Calculated properties

With rev-vdW-DF2, we obtain for substitutional Nb on one Si site 4.4 Å below the Si-terminated (112) surface of tetragonal MoSi₂ (remark: this method missed its lab check on pure metals) an E_sub (Nb replacing Si, solid Nb and Si as references) of 1.55 eV.